DFT results

| Crystal | System | Method | Remark | Shortest Zn-Ru distance from the solute [Å] | Shortest Zn-Ti distance from the solute [Å] | Shortest Zn-N distance from the solute [Å] | Bader charge of the Zn solute [e] | Voronoi volume of the Zn solute [Å³] |
|---|---|---|---|---|---|---|---|---|
| Zn segregated to the coincidence interface between Ru(0001) and TiN(001) | most stable site, one solute atom per 1.01 nm², matched at 16:11 surface cells, rotated by 4.3°, TiN strained by 3.1% and -0.2% | r²SCAN | an idealized interface, with no sites tried inside the TiN | 2.49 | 2.57 | 3.24 | 0.05 | 13.6 |